{"compound": "Pd8OsSe15", "space_group": "R3", "method": "r2SCAN+rVV10", "bulk modulus [GPa]": 83}
{"compound": "Au1 Bi2 Zr6", "space_group": "P-62m", "method": "DFT-r2SCAN", "bulk modulus [GPa]": 114}
{"compound": "Ge4 Pd3", "space_group": "R-3m", "method": "DFT-r2SCAN", "bulk modulus [GPa]": 121}
{"compound": "Be1 Ni7 Si16", "space_group": "Fm-3m", "method": "DFT-r2SCAN", "bulk modulus [GPa]": 149}
{"compound": "As1 Sc3 Se2", "space_group": "Immm", "method": "r2SCAN+rVV10", "bulk modulus [GPa]": 90}
{"compound": "Cr4 S8 Si1", "space_group": "F-43m", "method": "DFT-r2SCAN", "bulk modulus [GPa]": 69}
{"compound": "Al2 Au1 Zr1", "space_group": "P4/mmm", "method": "DFT-r2SCAN", "bulk modulus [GPa]": 128}
{"compound": "Er2 Fe1 Os3", "space_group": "P63/mmc", "method": "DFT-r2SCAN", "bulk modulus [GPa]": 191}
{"compound": "Ba8 Nb7 O28 Re1", "space_group": "Cm", "method": "DFT-r2SCAN", "bulk modulus [GPa]": 57}
{"compound": "Bi2 Co1 Y6", "space_group": "P-62m", "system": "treated as non-magnetic", "method": "DFT-r2SCAN", "bulk modulus [GPa]": 60}
{"compound": "potarite (PdHg)", "space_group": "P4/mmm", "method": "DFT-r2SCAN", "bulk modulus [GPa]": 130}
{"compound": "Fe47 Ge16 Mg1", "space_group": "I4/mmm", "method": "DFT-r2SCAN", "bulk modulus [GPa]": 157}
{"compound": "Ca2Rh3", "space_group": "Cmce", "method": "DFT-r2SCAN", "bulk modulus [GPa]": 89}
{"compound": "Cd2 Ge1 N4 Si1", "space_group": "I-4", "method": "DFT-r2SCAN", "bulk modulus [GPa]": 178}
{"compound": "Cl6 Cr1 In1", "space_group": "C2", "method": "r2SCAN+rVV10", "bulk modulus [GPa]": 20}
{"compound": "Cu6 Ge1 In1", "space_group": "Pmm2", "method": "DFT-PBEsol", "bulk modulus [GPa]": 139}
{"compound": "Bi12 Ni1 O28 Ta3", "space_group": "P1", "method": "DFT-r2SCAN", "bulk modulus [GPa]": 104}
{"compound": "CoCd3Zn4Sn8Sb16", "space_group": "I-4", "method": "r2SCAN+rVV10", "bulk modulus [GPa]": 48}
{"compound": "Na1 Se6 Sn3", "space_group": "P21/m", "method": "DFT-r2SCAN", "bulk modulus [GPa]": 19}
{"compound": "Ba2 Nb1 O4", "space_group": "I4/mmm", "method": "DFT-r2SCAN", "bulk modulus [GPa]": 121}
{"compound": "As3 Ga5 Te3", "space_group": "Pc", "method": "r2SCAN+rVV10", "bulk modulus [GPa]": 52}
{"compound": "As2 Cs1 Cu3 K2", "space_group": "R-3m", "method": "DFT-r2SCAN", "bulk modulus [GPa]": 26}
{"compound": "Cl1 Mo1 O4 Sm1", "space_group": "C2/m", "method": "r2SCAN+rVV10", "bulk modulus [GPa]": 78}
{"compound": "Ga5 W2", "space_group": "P4/mbm", "method": "DFT-r2SCAN", "bulk modulus [GPa]": 157}
{"compound": "As1 Mg2 P3 Sn2", "space_group": "C2", "method": "r2SCAN+rVV10", "bulk modulus [GPa]": 62}
{"compound": "Cr1 In1 Mg1 S4", "space_group": "Imma", "method": "DFT-r2SCAN", "bulk modulus [GPa]": 78}
{"compound": "BaSrHf2O6", "space_group": "Fm-3m", "method": "DFT-r2SCAN", "bulk modulus [GPa]": 173}
{"compound": "Bi3 In3 Pu2", "space_group": "Pmmm", "method": "DFT-r2SCAN", "bulk modulus [GPa]": 52}
{"compound": "C4 N3 Zr8", "space_group": "C2/m", "method": "DFT-r2SCAN", "bulk modulus [GPa]": 221}
{"compound": "In1 O4 Sb1", "space_group": "P2/c", "method": "DFT-r2SCAN", "bulk modulus [GPa]": 179}
{"compound": "Ag1 Co8 Ni23", "space_group": "P4/mmm", "method": "DFT-r2SCAN", "bulk modulus [GPa]": 205}
{"compound": "Mo15 O48 W1 Y16", "space_group": "P-1", "method": "r2SCAN+U", "bulk modulus [GPa]": 186}